First-principles data

We ran PBEsol+DMFT on TiRhCo4 [F-43m] and found that its largest paramagnetic-state d-shell local moment at long times is 0.666 μB and its maximum equal-time d-shell moment is 1.606 μB. When W$_2$Cr(001) surface [I4/mmm] (13.7 Å film) is calculated with PBEsol+DMFT, the largest paramagnetic-state d-shell local moment at long times is 0.129 μB, the maximum equal-time d-shell moment is 1.843 μB and the quasiparticle mass enhancement 1/Z is 1.058.